When a gain peak (mostly the O-H stretch of weakly hydrogen-bonded OH bonded to Si; the higher in wavenumber of 2 such) in the infrared difference spectrum (after less before, reacting groups only, field normal to the surface, 20 cm-1 line width) of the step O-MoOCl3* + NH3 → O-MoOCl2(NH2)* + HCl (earlier: MoOCl4 binds at O-H and loses Cl as HCl) on hydroxylated α-cristobalite SiO2(101) (single silanols, 4.9 OH/nm²) (1.6 nm² surface cell) is calculated with r2SCAN+rVV10 (remark: not checked against measurements; the product may have lower forms), the increase in infrared intensity per cell (equivalent single line of the same height) is 18 km/mol.
We ran r2SCAN+rVV10 on a gain peak (mostly the symmetric N-H stretch of NH2 bonded to Si) in the infrared difference spectrum (after less before, reacting groups only, field normal to the surface, 20 cm-1 line width) of the step NH3(g) → NH2* + H* (at two bonded surface atoms (bare Si and bare Si)) on (110)-oriented silicon with hydrogen surface termination outside the reaction site (1.3 nm² surface cell) (remark: not checked against measurements; the product may have lower forms) and found that its increase in infrared intensity per cell (equivalent single line of the same height) is 1.3 km/mol.
We ran r2SCAN+rVV10 on a gain peak (mostly the O-H stretch of hydrogen-bonded OH bonded to two Hf; the 2nd highest in wavenumber of 3 such) in the infrared difference spectrum (after less before, reacting groups only, field normal to the surface, 20 cm-1 line width) of the step O-H* + TiCl4 → O-TiCl3* + HCl on hydroxylated monoclinic HfO2(-111), with 2.3 terminal OH and 2.3 bridging OH per nm² (1.3 nm² cell) (remark: not checked against measurements; the product may have lower forms) and found that its increase in infrared intensity per cell (equivalent single line of the same height) is 17 km/mol.
When a gain peak (mostly the rock of CH3 bonded to N; the 4th highest in wavenumber of 4 such) in the infrared difference spectrum (after less before, reacting groups only, field normal to the surface, 20 cm-1 line width) of the step Hf(NMe2)4 → Hf(NMe2)3* + NMe2* on bare GaN(10-10) (1.0 nm² cell) is calculated with r2SCAN+rVV10 (remark: not checked against measurements; the product may have lower forms), the increase in infrared intensity per cell (equivalent single line of the same height) is 1.3 km/mol.
We ran r2SCAN+rVV10 on a gain peak (mostly the C-H stretch of CH bonded to two C and O) in the infrared difference spectrum (after less before, reacting groups only, field normal to the surface, 20 cm-1 line width) of the step AlMe2(OiPr) → AlMe(OiPr)* + Me* on pristine Mo(110) (1.1 nm² surface cell) (remark: not checked against measurements; the product may have lower forms) and found that its increase in infrared intensity per cell (equivalent single line of the same height) is 21 km/mol.
We ran r2SCAN+rVV10 on a gain peak (mostly the umbrella of CH3 bonded to In) in the infrared difference spectrum (after less before, reacting groups only, field normal to the surface, 20 cm-1 line width) of the step InMe3 → InMe2* + Me* on pristine Rh(111) (1.0 nm² surface cell) (remark: not checked against measurements; the product may have lower forms) and found that its increase in infrared intensity per cell (equivalent single line of the same height) is 11 km/mol.
We ran r2SCAN+rVV10 on a gain peak (mostly the bend of OH bonded to two Al and Ru) in the infrared difference spectrum (after less before, reacting groups only, field normal to the surface, 20 cm-1 line width) of the step Ru(chd)(CO)3 → Ru(chd)(CO)2* + CO (chd = 1,3-cyclohexadiene) on hydroxyl-covered (0001) face of alpha-Al2O3 with 15.3 bridged OH groups/nm² (1.4 nm² surface cell) (remark: not checked against measurements; the product may have lower forms) and found that its increase in infrared intensity per cell (equivalent single line of the same height) is 39 km/mol.
When a gain peak (mostly the antisymmetric deformation of CH3 bonded to Si) in the infrared difference spectrum (after less before, reacting groups only, field normal to the surface, 20 cm-1 line width) of the step SiMe3(NMe2) → SiMe3* + NMe2* on pristine Ag(111) (1.2 nm² surface cell) is calculated with r2SCAN+rVV10 (remark: not checked against measurements; the product may have lower forms), the increase in infrared intensity per cell (equivalent single line of the same height) is 2.8 km/mol.
We ran r2SCAN+rVV10 on a gain peak (mostly the O-H stretch of hydrogen-bonded OH bonded to Ga and In) in the infrared difference spectrum (after less before, reacting groups only, field normal to the surface, 20 cm-1 line width) of the step O-AlCl2* + H2O → O-AlCl(OH)* + HCl (earlier: AlCl3 monomer binds at O-H and loses Cl as HCl) on amorphous InGaZnO4 with 6.9 OH per nm² (1.2 nm² cell) (remark: not checked against measurements; one small patch, and a learned potential made the glass; noisy force constants; the product may have lower forms) and found that its increase in infrared intensity per cell (equivalent single line of the same height) is 14 km/mol.
When a gain peak (mostly the Mo-O stretch of O bonded to Mo) in the infrared difference spectrum (after less before, reacting groups only, field normal to the surface, 20 cm-1 line width) of the step O-H* + MoO2Cl2 → O-MoO2Cl* + HCl on hydroxylated monoclinic ZrO2(001) (bridging OH density 7.5 nm⁻²) (1.1 nm² surface cell) is calculated with r2SCAN+rVV10 (remark: not checked against measurements; the product may have lower forms), the increase in infrared intensity per cell (equivalent single line of the same height) is 80 km/mol.
We ran r2SCAN+rVV10 on a gain peak (mostly the antisymmetric deformation of CH3 bonded to Si) in the infrared difference spectrum (after less before, reacting groups only, field normal to the surface, 20 cm-1 line width) of the step O-H* + SiMe3(NMe2) → O-SiMe3* + HNMe2 on hydroxyl-terminated hexagonal La2O3(0001) with a surface OH density of 10.0 nm⁻² (1.2 nm² surface cell) (remark: not checked against measurements; one of several forms of this termination; the product may have lower forms) and found that its increase in infrared intensity per cell (equivalent single line of the same height) is 4.0 km/mol.
We ran r2SCAN+rVV10 on a gain peak (mostly the antisymmetric deformation of CH3 bonded to N) in the infrared difference spectrum (after less before, reacting groups only, field normal to the surface, 20 cm-1 line width) of the step O-H* + Hf(NMe2)4 → O-Hf(NMe2)3* + HNMe2 on (111) surface of MgO, hydroxylated with 13.1 bridging OH per nm² (0.9 nm² surface cell) (remark: not checked against measurements; the product may have lower forms) and found that its increase in infrared intensity per cell (equivalent single line of the same height) is 6.5 km/mol.